Simulation summary

tetragonal ZnCu6Ni (P4/mmm); r²SCAN; cell length a 5.076 Å; length of lattice vector c 3.571 Å
Ti4N2PSb (P-6m2), Se substituting for P, 1 in 4; r2SCAN+rVV10; DOS near E_F (about ±0.4 eV) 0.493 states/eV per atom
tetragonal AuPd2Fe(110) (P4/mmm), 3.9 Å thick; PBEsol+SOC; surface energy 1.8 J m⁻²
monoclinic Ba2GeBi2(010) (C2/m), 4.6 Å thick; HSE06; work function 3.0 eV
hexagonal InCu2Ba(10-10) (P63/mmc), 3.9 Å thick; r²SCAN (remark: doubtful); DOS near E_F (about ±0.2 eV) 0.676 states/eV per atom
monoclinic InBiTe3 (P21/m); PET-OMat-S+D3(BJ) (machine-learned potential); average volume per atom 38 Å³/atom
GaAl2AsSb2 (Cm), neutral Al vacancy (next to 1 As and 3 Sb), 36-atom cell; HSE06; theoretical maximum gap around the Fermi energy 0.925 eV; theoretical ε(lowest unoccupied) − ε(highest occupied) 0.000 eV
orthorhombic ZnCd4STe4 (Imm2); PET-MAD-S 1.6 (machine-learned potential); lowest Γ-point phonon frequency excluding acoustic modes (imaginary reported as negative) 28.07 1/cm